Computed values

Formula & Space group & Theory & Remark & Energy of mixing from TaRuAu and MoRuAu in the I4mm structure [meV/atom] \\
\hline
Au$_{4}$Ru$_{4}$Mo$_{3}$Ta & Imm2 & r²SCAN & doubtful: the cell and its end members may not have kept one structure & 5.514 \\